Simulation summary

According to r2SCAN+rVV10, orthorhombic BiSbSe3 (#62) has a square root of the per-axis mean-square displacement (MSD) of Bi at 298 K of 0.130 angstrom, a square root of the per-axis mean-square displacement (MSD) of Sb at 298 K of 0.133 angstrom and a square root of the per-axis mean-square displacement (MSD) of Se at 298 K of 0.126 angstrom.
According to r2SCAN, monoclinic Na4MgGe2Se6 (#5) has a square root of the per-axis mean-square displacement (MSD) of Na at 298 K of 0.159 angstrom, a square root of the per-axis mean-square displacement (MSD) of Mg at 298 K of 0.127 angstrom, a square root of the per-axis mean-square displacement (MSD) of Ge at 298 K of 0.101 angstrom and a square root of the per-axis mean-square displacement (MSD) of Se at 298 K of 0.117 angstrom.
According to r2SCAN, trigonal BiRhTiO6 (#149) has a square root of the per-axis mean-square displacement (MSD) of Bi at 298 K of 0.069 angstrom, a square root of the per-axis mean-square displacement (MSD) of Rh at 298 K of 0.060 angstrom, a square root of the per-axis mean-square displacement (MSD) of Ti at 298 K of 0.081 angstrom and a square root of the per-axis mean-square displacement (MSD) of O at 298 K of 0.083 angstrom.
At the r2SCAN level, tetragonal RbYS4 (#125) shows a square root of the per-axis mean-square displacement (MSD) of Rb at 298 K of 0.143 angstrom, a square root of the per-axis mean-square displacement (MSD) of Y at 298 K of 0.092 angstrom and a square root of the per-axis mean-square displacement (MSD) of S at 298 K of 0.102 angstrom.
According to r2SCAN, tetragonal Ta9VO25 (#82) has a square root of the per-axis mean-square displacement (MSD) of Ta at 298 K of 0.061 angstrom, a square root of the per-axis mean-square displacement (MSD) of V at 298 K of 0.067 angstrom and a square root of the per-axis mean-square displacement (MSD) of O at 298 K of 0.091 angstrom.
At the r2SCAN+rVV10 level, ZnN4H8Cl2 (C2/m) shows a square root of the per-axis mean-square displacement (MSD) of Zn at 298 K of 0.130 angstrom, a square root of the per-axis mean-square displacement (MSD) of N at 298 K of 0.125 angstrom, a square root of the per-axis mean-square displacement (MSD) of H at 298 K of 0.194 angstrom and a square root of the per-axis mean-square displacement (MSD) of Cl at 298 K of 0.129 angstrom.
According to r2SCAN+rVV10, tetragonal AgCuAl2Te4 (#82) has a square root of the per-axis mean-square displacement (MSD) of Ag at 298 K of 0.152 angstrom, a square root of the per-axis mean-square displacement (MSD) of Cu at 298 K of 0.139 angstrom, a square root of the per-axis mean-square displacement (MSD) of Al at 298 K of 0.112 angstrom and a square root of the per-axis mean-square displacement (MSD) of Te at 298 K of 0.110 angstrom.
At the r2SCAN level, hexagonal Dy3WO6(BO3) (#173) shows a square root of the per-axis mean-square displacement (MSD) of Dy at 298 K of 0.066 angstrom, a square root of the per-axis mean-square displacement (MSD) of W at 298 K of 0.057 angstrom, a square root of the per-axis mean-square displacement (MSD) of B at 298 K of 0.071 angstrom and a square root of the per-axis mean-square displacement (MSD) of O at 298 K of 0.082 angstrom.
At the r2SCAN level, monoclinic GeIrS (#14) shows a square root of the per-axis mean-square displacement (MSD) of Ge at 298 K of 0.061 angstrom, a square root of the per-axis mean-square displacement (MSD) of Ir at 298 K of 0.052 angstrom and a square root of the per-axis mean-square displacement (MSD) of S at 298 K of 0.062 angstrom.
At the r2SCAN level, trigonal magnesium ditantalate (#150) shows a square root of the per-axis mean-square displacement (MSD) of Mg at 298 K of 0.069 angstrom, a square root of the per-axis mean-square displacement (MSD) of Ta at 298 K of 0.054 angstrom and a square root of the per-axis mean-square displacement (MSD) of O at 298 K of 0.069 angstrom.
According to r2SCAN, monoclinic Y2CuP2O (#12) has a square root of the per-axis mean-square displacement (MSD) of Y at 298 K of 0.076 angstrom, a square root of the per-axis mean-square displacement (MSD) of Cu at 298 K of 0.105 angstrom, a square root of the per-axis mean-square displacement (MSD) of P at 298 K of 0.080 angstrom and a square root of the per-axis mean-square displacement (MSD) of O at 298 K of 0.081 angstrom.
According to r2SCAN, monoclinic LiBaBO3 (#14) has a square root of the per-axis mean-square displacement (MSD) of Li at 298 K of 0.114 angstrom, a square root of the per-axis mean-square displacement (MSD) of Ba at 298 K of 0.086 angstrom, a square root of the per-axis mean-square displacement (MSD) of B at 298 K of 0.084 angstrom and a square root of the per-axis mean-square displacement (MSD) of O at 298 K of 0.104 angstrom.
At the r2SCAN level, orthorhombic Ca5Al2Si2N8 (#60) shows a square root of the per-axis mean-square displacement (MSD) of Ca at 298 K of 0.080 angstrom, a square root of the per-axis mean-square displacement (MSD) of Al at 298 K of 0.060 angstrom, a square root of the per-axis mean-square displacement (MSD) of Si at 298 K of 0.057 angstrom and a square root of the per-axis mean-square displacement (MSD) of N at 298 K of 0.075 angstrom.
According to r2SCAN+rVV10, monoclinic CsBiSiS4 (#14) has a square root of the per-axis mean-square displacement (MSD) of Cs at 298 K of 0.170 angstrom, a square root of the per-axis mean-square displacement (MSD) of Bi at 298 K of 0.124 angstrom, a square root of the per-axis mean-square displacement (MSD) of Si at 298 K of 0.112 angstrom and a square root of the per-axis mean-square displacement (MSD) of S at 298 K of 0.128 angstrom.
At the r2SCAN+rVV10 level, orthorhombic BaCuScTe2Se (#63) shows a square root of the per-axis mean-square displacement (MSD) of Ba at 298 K of 0.104 angstrom, a square root of the per-axis mean-square displacement (MSD) of Cu at 298 K of 0.129 angstrom, a square root of the per-axis mean-square displacement (MSD) of Sc at 298 K of 0.102 angstrom, a square root of the per-axis mean-square displacement (MSD) of Te at 298 K of 0.094 angstrom and a square root of the per-axis mean-square displacement (MSD) of Se at 298 K of 0.094 angstrom.
At the r2SCAN+U level, NiSeO3·2H2O (P21/c) shows a square root of the per-axis mean-square displacement (MSD) of Ni at 298 K of 0.087 angstrom, a square root of the per-axis mean-square displacement (MSD) of H at 298 K of 0.166 angstrom, a square root of the per-axis mean-square displacement (MSD) of Se at 298 K of 0.085 angstrom and a square root of the per-axis mean-square displacement (MSD) of O at 298 K of 0.109 angstrom.
According to r2SCAN+rVV10, rhombohedral zirconium disulphide (#166) has a square root of the per-axis mean-square displacement (MSD) of Zr at 298 K of 0.111 angstrom and a square root of the per-axis mean-square displacement (MSD) of S at 298 K of 0.103 angstrom.
According to r2SCAN, orthorhombic Mg3MnN4 (#31) has a square root of the per-axis mean-square displacement (MSD) of Mg at 298 K of 0.083 angstrom, a square root of the per-axis mean-square displacement (MSD) of Mn at 298 K of 0.060 angstrom and a square root of the per-axis mean-square displacement (MSD) of N at 298 K of 0.080 angstrom.
According to r2SCAN, olivine-type NaLuSiO4 has a square root of the per-axis mean-square displacement (MSD) of Na at 298 K of 0.103 angstrom, a square root of the per-axis mean-square displacement (MSD) of Lu at 298 K of 0.064 angstrom, a square root of the per-axis mean-square displacement (MSD) of Si at 298 K of 0.065 angstrom and a square root of the per-axis mean-square displacement (MSD) of O at 298 K of 0.082 angstrom.
At the r2SCAN+rVV10 level, monoclinic Ba2MgGa2As4 (#12) shows a square root of the per-axis mean-square displacement (MSD) of Ba at 298 K of 0.112 angstrom, a square root of the per-axis mean-square displacement (MSD) of Mg at 298 K of 0.152 angstrom, a square root of the per-axis mean-square displacement (MSD) of Ga at 298 K of 0.105 angstrom and a square root of the per-axis mean-square displacement (MSD) of As at 298 K of 0.101 angstrom.
According to r2SCAN, MgCd3O4 (Cmmm) has a square root of the per-axis mean-square displacement (MSD) of Mg at 298 K of 0.084 angstrom, a square root of the per-axis mean-square displacement (MSD) of Cd at 298 K of 0.074 angstrom and a square root of the per-axis mean-square displacement (MSD) of O at 298 K of 0.086 angstrom.
According to r2SCAN, triclinic Cu3Mo2O9 (#2) has a square root of the per-axis mean-square displacement (MSD) of Cu at 298 K of 0.103 angstrom, a square root of the per-axis mean-square displacement (MSD) of Mo at 298 K of 0.090 angstrom and a square root of the per-axis mean-square displacement (MSD) of O at 298 K of 0.128 angstrom.
At the r2SCAN+U level, trigonal SrMnSeO6 (#149) shows a square root of the per-axis mean-square displacement (MSD) of Sr at 298 K of 0.083 angstrom, a square root of the per-axis mean-square displacement (MSD) of Mn at 298 K of 0.064 angstrom, a square root of the per-axis mean-square displacement (MSD) of Se at 298 K of 0.061 angstrom and a square root of the per-axis mean-square displacement (MSD) of O at 298 K of 0.082 angstrom.
According to r2SCAN, tetragonal Na2PdH4 (#139) has a square root of the per-axis mean-square displacement (MSD) of Na at 298 K of 0.150 angstrom, a square root of the per-axis mean-square displacement (MSD) of Pd at 298 K of 0.121 angstrom and a square root of the per-axis mean-square displacement (MSD) of H at 298 K of 0.195 angstrom.
According to r2SCAN+rVV10, trigonal ordered MoSe1.5S0.5 (#156) has a square root of the per-axis mean-square displacement (MSD) of Mo at 298 K of 0.067 angstrom, a square root of the per-axis mean-square displacement (MSD) of Se at 298 K of 0.075 angstrom and a square root of the per-axis mean-square displacement (MSD) of S at 298 K of 0.077 angstrom.
According to r2SCAN, triclinic Li6CuB4O10 (#2) has a square root of the per-axis mean-square displacement (MSD) of Li at 298 K of 0.116 angstrom, a square root of the per-axis mean-square displacement (MSD) of Cu at 298 K of 0.090 angstrom, a square root of the per-axis mean-square displacement (MSD) of B at 298 K of 0.086 angstrom and a square root of the per-axis mean-square displacement (MSD) of O at 298 K of 0.101 angstrom.
At the r2SCAN level, perovskite NdRhO3 (Pnma) shows a square root of the per-axis mean-square displacement (MSD) of Nd at 298 K of 0.068 angstrom, a square root of the per-axis mean-square displacement (MSD) of Rh at 298 K of 0.055 angstrom and a square root of the per-axis mean-square displacement (MSD) of O at 298 K of 0.078 angstrom.
According to r2SCAN, Y3ONSe2 (C2/m) has a square root of the per-axis mean-square displacement (MSD) of Y at 298 K of 0.073 angstrom, a square root of the per-axis mean-square displacement (MSD) of O at 298 K of 0.079 angstrom, a square root of the per-axis mean-square displacement (MSD) of N at 298 K of 0.079 angstrom and a square root of the per-axis mean-square displacement (MSD) of Se at 298 K of 0.090 angstrom.
According to r2SCAN, YMg2Ni9 (R-3m) has a square root of the per-axis mean-square displacement (MSD) of Y at 298 K of 0.078 angstrom, a square root of the per-axis mean-square displacement (MSD) of Mg at 298 K of 0.086 angstrom and a square root of the per-axis mean-square displacement (MSD) of Ni at 298 K of 0.074 angstrom.
According to r2SCAN, Hf2ZrN (Cmmm) has a square root of the per-axis mean-square displacement (MSD) of Hf at 298 K of 0.060 angstrom, a square root of the per-axis mean-square displacement (MSD) of Zr at 298 K of 0.067 angstrom and a square root of the per-axis mean-square displacement (MSD) of N at 298 K of 0.069 angstrom.
According to r2SCAN, rhombohedral Sr3ZnPdO6 (#167) has a square root of the per-axis mean-square displacement (MSD) of Sr at 298 K of 0.076 angstrom, a square root of the per-axis mean-square displacement (MSD) of Zn at 298 K of 0.087 angstrom, a square root of the per-axis mean-square displacement (MSD) of Pd at 298 K of 0.057 angstrom and a square root of the per-axis mean-square displacement (MSD) of O at 298 K of 0.090 angstrom.
At the r2SCAN level, hexagonal Pt3CrO8 (#186) shows a square root of the per-axis mean-square displacement (MSD) of Pt at 298 K of 0.053 angstrom, a square root of the per-axis mean-square displacement (MSD) of Cr at 298 K of 0.059 angstrom and a square root of the per-axis mean-square displacement (MSD) of O at 298 K of 0.071 angstrom.